Computed values

HSE06 gives a Ca atom occupying a Mg lattice site in wurtzite magnesium telluride in P63mc (substitution level 1/18) a computed largest spacing between adjacent energy levels near the Fermi level of 3.334 eV and a computed energy separation between the highest filled and lowest empty states of 3.334 eV. Experimentally, undoped MgTe (β, wurtzite, P63mc) has a band gap of 3.49 eV (direct).